First-principles data

The etch step (*O)Si(CH3)3 + HF(g) + NH3(g) → *OH + NH3(g) + SiF(CH3)3(g) (HF breaking the last Si-O back bond, with NH3 as the proton's relay) on α-cristobalite SiO2(101) with surface densities of 2.4 × 10^14 cm⁻² OSiMe3 and 2.4 × 10^14 cm⁻² OH (1.63 nm² cell) was studied in ωB97M-V//r2SCAN+rVV10 (remark: not checked against measurements; a proton is already shared or passed in the adsorbed state), where its total binding energy of the two co-adsorbed molecules before reaction (negative if bound) equals -1.35 eV.